DFT results

Pd2Ir2S5 [Pna21] was studied in r2SCAN+rVV10, where its density equals 8.23 g/cm³, its energy above competing phases equals 159 meV/atom and its cohesive energy equals 4.72 eV/atom.
Within r2SCAN meta-GGA, Ce3EuErN5 [P-3m1, no. 164] is found to have a density of 8.47 g/cm³, an energy above competing phases of 16 meV/atom and a states at Fermi level of 0.71 per eV per atom.